{"compound": "BaScAuSe3", "space_group": "P21/m", "system": "(010) surface, 10.2 Å film", "method": "GGA-PBEsol", "surface energy [J/m²]": 0.57}
{"compound": "magnesium vanadium oxide Mg4VO5", "space_group": "I4/m, #87", "system": "(001)-oriented surface, 4.2 Å thick", "method": "SevenNet-l3i5 (machine-learned potential)", "remark": "not the ground state", "surface energy [J/m²]": 0.83}
{"compound": "Y4RuIr2", "space_group": "R-3m", "system": "(10-11) surface, 8.1 Å film", "method": "PET-OMAD-S (machine-learned potential)", "surface energy [J/m²]": 1.33}
{"compound": "Hf-Pt-Cu-Zn compound Hf3PtCu2Zn3", "space_group": "P-62m, #189", "system": "(10-10)-oriented surface, 17.7 Å thick", "method": "r²SCAN", "surface energy [J/m²]": 2.23}
{"compound": "tantalum rhodium silicide TaRhSi", "space_group": "Pnma, #62", "system": "(100)-oriented surface, 9.5 Å thick", "method": "HSE", "remark": "doubtful: it includes the strain energy of another functional's geometry", "surface energy [J/m²]": 3.29}
{"compound": "barium vanadium oxide BaV2O6", "space_group": "C2/m, #12", "system": "(010)-oriented surface, 3.7 Å thick", "method": "MS0", "remark": "doubtful: it includes the strain energy of another functional's geometry", "surface energy [J/m²]": 0.30}
{"compound": "cobalt silicide CoSi", "space_group": "Pnma, #62", "system": "(100)-oriented surface, 7.9 Å thick", "method": "rMS-RPBEl", "remark": "doubtful: it includes the strain energy of another functional's geometry", "surface energy [J/m²]": 2.78}
{"compound": "Au-In-Al compound Au3InAl", "space_group": "P21/m, #11", "system": "(010)-oriented surface, 8.5 Å thick", "method": "DFT-LDA", "remark": "doubtful: it includes the strain energy of another functional's geometry", "surface energy [J/m²]": 1.20}
{"compound": "Zr2NiCu", "space_group": "P21/m", "system": "(100) surface, 9.9 Å film", "method": "vdW-DF-C09", "remark": "doubtful: it includes the strain energy of another functional's geometry", "surface energy [J/m²]": 2.49}
{"compound": "ordered Mg2In2.5Ga0.5", "space_group": "P4/mmm, #123", "system": "(101)-oriented surface, 12.8 Å thick", "method": "GGA-PBEsol", "remark": "doubtful: the cells may differ in a second way, such as a distortion that only some of them made, so their differences needn't come from the stated change", "surface energy [J/m²]": 0.71}
{"compound": "Mg4NiO5", "space_group": "C2/m", "system": "(100) surface, 8.6 Å film", "method": "r²SCAN", "surface energy [J/m²]": 3.43}
{"compound": "ordered Mg0.5Cd0.5S", "space_group": "Pmmn, #59", "system": "(010)-oriented surface, 7.9 Å thick", "method": "MS2", "remark": "doubtful: it includes the strain energy of another functional's geometry", "surface energy [J/m²]": 0.44}
{"compound": "HgPbBaO2Br2", "space_group": "Cm, #8", "system": "(010)-oriented surface, 10.3 Å thick", "method": "r²SCAN", "surface energy [J/m²]": 0.36}
{"compound": "La-Ni-Cu compound La3NiCu3", "space_group": "C2/m, #12", "system": "(100)-oriented surface, 10.0 Å thick", "method": "r²SCAN", "surface energy [J/m²]": 1.11}
{"compound": "CuGaGe", "space_group": "F-43m", "system": "(110) surface, 8.2 Å film", "method": "HISS+SOC", "remark": "doubtful: it includes the strain energy of another functional's geometry", "surface energy [J/m²]": 0.72}
{"compound": "Sc-Co compound Sc5Co", "space_group": "C2/m, #12", "system": "(110)-oriented surface, 12.4 Å thick", "method": "HSEsol", "remark": "doubtful: it includes the strain energy of another functional's geometry", "surface energy [J/m²]": 1.60}